Simulation summary

crystal & space group & case & measured & functional & remark & result \\
\hline
BiY$_2$O$_2$ & I4/mmm & - & band gap = 0 eV (a metal, no gap) & LAK & - & computed VBM–CBM gap 0.00 eV \\
GaTi$_3$ & I4/mmm & +3% (001) biaxial strain & - & DFT (LDA) & - & density of states within about 0.2 eV of the Fermi energy 1.078 states/eV per atom; average Fermi velocity 2.263 10⁵ m/s \\
Zr$_2$HfSiO$_8$ & Pmmn & - & - & TPSS & - & electron band mass 0.98 m_e \\
W3MoO12 & Pmmm & +1.6% biaxial strain in the (010) plane, other dimensions held & - & DFT-r2SCAN & doubtful & electron band mass 0.26 m_e \\
CuAu5In2 & Pmm2 & +1% biaxial strain in the (010) plane & - & MACE-MPA-0 (machine-learned potential) & - & strain-induced change in total energy 0.729 meV atom⁻¹; average in-plane stress (σ$_{xx}$ + σ$_{yy}$)/2 (tensile > 0) 0.638 GPa \\
Pb2Cd2SSe3 & P3m1 & - & - & GLLB-SC & - & computed VBM–CBM gap 2.08 eV \\
cadmium tellurate & Pmn2$_1$ & - & - & MACE-MPA-0 (machine-learned potential) & - & lowest Γ-point phonon frequency excluding acoustic modes (imaginary reported as negative) 21.90 cm^-1 \\
BiIrSe & P2$_1$3 & - & - & DFT-PBEsol & - & atomic volume 20.8 Å3/atom \\
MgCd$_2$S$_3$ & Cc & - & - & DFT-r2SCAN & - & atomic volume 24.4 Å3/atom \\
Al$_2$Ga$_3$YN$_6$ & C222 & - & - & WC & - & computed VBM–CBM gap 2.03 eV \\
ZnPbMg$_2$Se$_4$ & Pm & - & - & DFT-PBEsol & - & formation energy from the elements -0.79 eV/atom \\
PdGeS$_3$ & C2/m & - & - & ωB97X & - & computed VBM–CBM gap 7.09 eV \\